Computed values

Mg14YMn (P-6m2, #187), point defect Li_Mg (next to 12 Mg), substituted fraction x = 1/42 by r²SCAN → near-Fermi-level density of states (DOS, window half-width ≈ 0.4 eV) 0.473 states/eV per atom, spin polarisation near the Fermi level -10.97 %, total spin magnetic moment of the cell 14.34 μ_B, maximum site-projected spin moment 4.180 μ_B
Zr2PtGa3 (P63/mmc), neutral Zr vacancy, 36-atom cell by optB88-vdW → near-Fermi-level density of states (DOS, window half-width ≈ 0.4 eV) 0.695 states/eV per atom
ordered Zr0.5Ti0.5VN2 (R-3m, #166) by SevenNet-0 (machine-learned potential) → VRH shear modulus G 66.67 GPa, VRH-averaged elastic modulus E 183.5 GPa, C11 363.8 GPa, C12 241.7 GPa, C13 194.2 GPa, C33 281.5 GPa
Hf3Se4(110) surface (C2/m, #12), 13.7 Å thick by PBEsol → workfunction 4.14 eV
YAuSi (P-62m), (10-10) surface, 18.0 Å film by TM → near-Fermi-level density of states (DOS, window half-width ≈ 0.2 eV) 0.287 states/eV per atom
Pd2ZnIn (P4/mmm, #123), neutral point defect In_Pd, 32-site supercell by PBEsol → near-Fermi-level density of states (DOS, window half-width ≈ 0.4 eV) 0.355 states/eV per atom
CsRbO (R3m), (11-20) surface, 8.2 Å film by r²SCAN → E_vac − E_CBM 1.01 eV
InYGa (P-62m, #189) by BEEF-vdW → near-Fermi-level density of states (DOS, window half-width ≈ 0.4 eV) 0.583 states/eV per atom
BaAu2Ga2 (I4/mmm, #139), neutral point defect V_Ga, 25-site supercell by r²SCAN → near-Fermi-level density of states (DOS, window half-width ≈ 0.4 eV) 0.513 states/eV per atom
MgTiN2(11-20) surface (R-3m, #166), 7.5 Å thick by LDA → computed Eg (direct) 0.469 eV
Li4Ca3Si2N6 (C2/m, #12), point defect P_N (4-fold site), substituted fraction x = 1/12 by SevenNet-l3i5 (machine-learned potential) → energy of substitution 1.44 eV
HgTlCl(100) surface (P4/nmm, #129), 6.5 Å thick by r2SCAN+SOC → E_vac − E_CBM 3.56 eV
Cd2Hg8S5Se5 (Cm), Sb substituting for Se (site 2 of 5), 20% Sb by r²SCAN → length of lattice vector a 31.50 angstrom, lattice parameter b 4.247 angstrom, length of lattice vector c 8.455 angstrom, average of the 4 shortest interatomic distances from the doping site 2.760 angstrom, lattice volume change on a per-atom basis 1.423 %
Ca2PdAu(110) surface (Fm-3m, #225), 10.0 Å thick by HSE06 → workfunction 2.79 eV
AgCuAl3(110) surface (I4mm, #107), 4.0 Å thick by SevenNet-0 (machine-learned potential) → E_surf 0.87 J/m^2
tetragonal AgGaS2(110) surface, 16.0 Å thick by r²SCAN (remark: doubtful: it includes the strain energy of another functional's geometry) → E_surf 0.44 J/m^2